HSE06 hybrid DFT predicts that TiHfS3Se (P3m1) has a theoretical lowest direct bandgap of 0.898 eV and a reciprocal of the direction-averaged inverse hole effective mass of 0.212 m₀.
DFT (PBEsol) predicts that Sc2InAlN4 (#6) has a K0 of 142 GPa.
SevenNet-l3i5 (machine-learned potential) gives MnFe3 (Pm-3n) a volume per atom of 11.3 Å3/atom.
MVS gives Ga3AlAsSb3 (P3m1) (-3% uniaxial strain along [11-20], other dimensions held) a theoretical lowest direct bandgap of 0.402 eV.
r2SCAN meta-GGA predicts that Sc3RuPt2 (#123) has an a-axis lattice constant of 3.307 angstrom, a c of 9.391 angstrom, a crystal density of 10.12 g/cm³ and a mean nearest-neighbor separation of 2.794 angstrom.
WC gives Cs2NaRhCl6 (Fm-3m) (remark: doubtful: it includes the strain energy of another functional's geometry) a ΔEf of -1.49 eV/atom.
DFT (PBEsol) gives CuGaSn (#129) a K0 of 79 GPa.
HSE06 hybrid DFT gives Ti2VBi (P4/mmm) a volume per atom of 17.5 Å3/atom.
r2SCAN meta-GGA predicts that hexagonal zirconium(II) oxide (+1.6% uniaxial strain along [1-100]) has a mean transverse strain ε_trans of -0.382 %.
DFT (PBEsol) gives Nb3VPt6Zn2 (#107) a longitudinal acoustic velocity (polycrystalline average) of 5.007 km/s, a transverse elastic wave velocity in the polycrystal of 2.689 km/s and a Debye temperature from elastic constants of 363.2 K.
r2SCAN meta-GGA gives PtNiCoAl3 (#99) a crystal density of 8.740 g/cm³, a mean nearest-neighbor separation of 2.498 angstrom, an a-axis lattice constant of 2.844 angstrom, a c of 9.248 angstrom and a ⟨dNN⟩ (Co site, 14-fold coordination) of 2.649 angstrom.
DFT (PBEsol) gives Be2CdZn2S5 (R3m) an ε(0) of 8.9.
DFT-LDA gives PtPd2In (#123) a DOS within ~0.2 eV of EF of 0.792 states/eV per atom, an average vF of 3.718 10⁵ m/s, a GH of 61.41 GPa, an aggregate Young's modulus Y (VRH) of 167.8 GPa, a C11 of 259.1 GPa and a C12 of 179.9 GPa.
PBEsol+DMFT gives IrCo4 (I4/m) a highest long-lived on-site d-electron moment in the paramagnetic (PM) phase of 0.668 μ_B, a largest unscreened (instantaneous) d-shell local moment of 1.620 μ_B and a quasiparticle mass renormalisation of 2.037.
SevenNet-0+D3(BJ) (machine-learned potential) predicts that Ca2Mg2SeS3 (#38) has a volume per atom of 22.3 Å3/atom.
MACE-MPA-0 (machine-learned potential) predicts that Sc4TiO4 (#87) has a volume per atom of 12.4 Å3/atom.
rVV10 predicts that Bi4Se4I3Cl (Cm) has a K0 of 24 GPa.
LAK predicts that CsCl-type NiMn (+4.5% uniaxial strain along [001], other dimensions held) has a DOS within ~0.2 eV of EF of 0.378 states/eV per atom, an average vF of 5.077 10⁵ m/s, a spin polarization ratio near the Fermi energy of -18.12 %, a maximum local spin moment of 3.967 μ_B, a strain energy per atom of 15.70 meV atom⁻¹ and a uniaxial stress (+ tensile, − compressive) of 8.031 GPa.
N12 gives kotulskite (palladium monotelluride) (#194) (+0.5% biaxial strain in the (0001) plane) (remark: without LO-TO splitting) a top zone-centre optical mode of 190 cm⁻¹.
GLLB-SC predicts that MgZnO2 (#160) (-2% biaxial strain in the (0001) plane) (remark: doubtful) has a reciprocal of the direction-averaged inverse hole effective mass of 1.016 m₀.
HSE06 hybrid DFT predicts that LuInO3 (#11) has a theoretical band-gap energy of 3.71 eV.
DFT (PBEsol) gives CsKNaSb (#164) (-4.5% uniaxial strain along [11-20]) a theoretical lowest direct bandgap of 0.446 eV.
LDA+U gives Sr2CoZnO2Se2 (#156) (-0.5% uniaxial strain along [11-20]) (remark: not the ground state) a total magnetic moment per atom of 0.38 μB/atom.
HSE06 hybrid DFT gives NiSiP2 (#5) a DOS within ~0.4 eV of EF of 0.256 states/eV per atom.
PET-OMat-S (machine-learned potential) predicts that ZnPbAs2 (I-42d) has a C44 of 31.12 GPa, a VRH Poisson's ratio of 0.285, a longitudinal acoustic velocity (polycrystalline average) of 3.487 km/s, a transverse elastic wave velocity in the polycrystal of 1.912 km/s and a Debye temperature from elastic constants of 209.6 K.
r2SCANh gives LiAlTe2O8 (#12) a theoretical lowest direct bandgap of 2.991 eV.
PBEsol+D3(BJ) predicts that CdLaZnIn2 (#119) has a ΔEf of -0.34 eV/atom.
HSE06 hybrid DFT predicts that Zr4NiCu (#123) (remark: without LO-TO splitting) has a top zone-centre optical mode of 233 cm⁻¹.
DFT (PBEsol) predicts that elemental iron (#225) (at 7.5 GPa) (remark: doubtful) has a K0 of 354 GPa. As measured, Fe (α, Im-3m) at ambient pressure has a bulk modulus of 170 GPa.
PBEsol+DMFT gives VMo (Pm-3m) a highest long-lived on-site d-electron moment in the paramagnetic (PM) phase of 0.135 μ_B, a largest unscreened (instantaneous) d-shell local moment of 1.808 μ_B and a quasiparticle mass renormalisation of 1.156.
DFT (PBEsol) predicts that Cd6HgS6Se (#160) has a C13 of 42.66 GPa, a C33 of 93.70 GPa, a C44 of 14.62 GPa, a VRH Poisson's ratio of 0.370, a longitudinal acoustic velocity (polycrystalline average) of 3.913 km/s and a transverse elastic wave velocity in the polycrystal of 1.778 km/s.
SevenNet-l3i5 (machine-learned potential) predicts that WCu4Al3 (#139) (remark: without LO-TO splitting) has a top zone-centre optical mode of 328 cm⁻¹.